[rVV10] C6H6N2OSe2 (space group P21): heat of formation = -0.03 eV atom⁻¹
[PET-OMat-S (machine-learned potential)] YNiIn (space group C2/m): heat of formation = -0.49 eV atom⁻¹
[PET-OMAD-S (machine-learned potential)] Ga2 Mo1 Nb2 (space group #127): V/N = 15.9 Å³ per atom
[LDA] S4 Sn1 Te1 (space group #10), +3% shear strain between [100] and [010]: calculated direct band gap = 1.138 eV